Calculated properties

Crystal, Space group, Case, Method, Remark, Result
gas-phase dissociative electron attachment e⁻ + SiCl2(NHMe2) → SiCl2⁻ + HNMe2, -, -, ωB97M-V//ωB97X-D3(BJ), not checked against measurements, thermochemical reaction threshold ΔE(0 K) 0.09 eV
W on the Si site at the (113) twin boundary in C54 TiSi₂, -, "one impurity atom per 0.72 nm², a being the shortest cell edge and c the longest", PBEsol, not checked against measurements; the fracture surfaces are metastable, "ΔW_sep per solute atom (Rice-Wang), solute at the most stable site of either fracture surface, negative for embrittlement 0.23 eV"
non-crystalline HfO₂ with 6.7 surface OH groups per square nanometer, -, "reaction HfCl4 → HfCl3* + Cl* at a full inhibitor layer of hexanethiol (bound by HexSH + OH* → C6H13S* + H2O; 4.2 per nm²), less one molecule per cell,, 1.19 nm² supercell, gas pressure 10 Pa", transition-state theory on HSE06-D3(BJ)//r²SCAN+rVV10, not checked against measurements; an unconfirmed saddle; one patch of a glass that a learned potential made; with estimated vibrations, log10(k/s⁻¹) from the adsorbed state at 250 °C 1.8
ZnGaInO₄, P2/m, "sulfur replacing oxygen (S_O), cation-ordered structure, O site coordinated by 3 In + 1 Zn (mean distance 2.12 Å), total magnetic moment 0 μB for q = +4 and 1 μB for q = +3", DD-r²SCAN + one-dimensional multiphonon theory with HSE06 coupling, "it has rearranged away from the named sites; one charge is never the lowest (negative U); an unsure charge correction; from an extrapolated curve; other routes probably dominate; such values missed their lab check badly, and real capture can be far faster", electron capture cross section by direct multiphonon emission at 300 K for the defect in charge state +4 5.2e-15 cm²